[r2SCAN] silver magnesium aluminum telluride (AgMg₂AlTe₄) (space group I4̄2m, no. 121): lattice thermal conductivity along the a axis at 300 K from the Boltzmann transport equation with r2SCAN = 2.85 W m-1 K-1, κ_lat,b (300 K, BTE, r2SCAN) = 2.85 W m-1 K-1, r2SCAN BTE lattice thermal conductivity along c at 300 K = 2.90 W m-1 K-1, r2SCAN BTE mean free path Λ50 at 50% thermal conductivity accumulation at 300 K = 106.6 nm, directionally averaged lattice thermal conductivity κl at 300 K for a monoisotopic composition (Peierls–Boltzmann equation, r2SCAN) = 2.90 W m-1 K-1, 4-phonon to total scattering rate ratio τ_4ph⁻¹/τ_tot⁻¹ for heat-carrying modes at 300 K (r2SCAN) = 23 %
[r2SCAN] cesium zinc sulfide (Cs₂Zn₃S₄) (space group Ibam, no. 72): lattice thermal conductivity along the a axis at 300 K from the Boltzmann transport equation with r2SCAN = 1.92 W m-1 K-1, κ_lat,b (300 K, BTE, r2SCAN) = 1.70 W m-1 K-1, r2SCAN BTE lattice thermal conductivity along c at 300 K = 1.08 W m-1 K-1, r2SCAN BTE mean free path Λ50 at 50% thermal conductivity accumulation at 300 K = 19.5 nm, directionally averaged lattice thermal conductivity κl at 300 K for a monoisotopic composition (Peierls–Boltzmann equation, r2SCAN) = 1.58 W m-1 K-1, 4ph scattering rate Γ_4ph normalised by the total rate for heat-carrying modes at 300 K (BTE with r2SCAN force constants) = 11.4 %
[r²SCAN+rVV10] kermesite (Sb2OS2) (space group P-1): lattice thermal conductivity along the a axis at 300 K from the Boltzmann transport equation with r2SCAN = 1.37 W m-1 K-1, κ_lat,b (300 K, BTE, r2SCAN) = 4.31 W m-1 K-1, r2SCAN BTE lattice thermal conductivity along c at 300 K = 1.12 W m-1 K-1, r2SCAN BTE mean free path Λ50 at 50% thermal conductivity accumulation at 300 K = 21.2 nm, directionally averaged lattice thermal conductivity κl at 300 K for a monoisotopic composition (Peierls–Boltzmann equation, r2SCAN) = 2.12 W m-1 K-1, 4ph scattering rate Γ_4ph normalised by the total rate for heat-carrying modes at 300 K (BTE with r2SCAN force constants) = 12.0 %
[r2SCAN] OSe₄Zn₅ (space group I4̄m2, no. 119): lattice thermal conductivity along the a axis at 300 K from the Boltzmann transport equation with r2SCAN = 6.77 W m-1 K-1, κ_lat,b (300 K, BTE, r2SCAN) = 6.77 W m-1 K-1, r2SCAN BTE lattice thermal conductivity along c at 300 K = 4.46 W m-1 K-1, r2SCAN BTE mean free path Λ50 at 50% thermal conductivity accumulation at 300 K = 69.1 nm, directionally averaged lattice thermal conductivity κl at 300 K for a monoisotopic composition (Peierls–Boltzmann equation, r2SCAN) = 6.15 W m-1 K-1, 4ph scattering rate Γ_4ph normalised by the total rate for heat-carrying modes at 300 K (BTE with r2SCAN force constants) = 16.2 %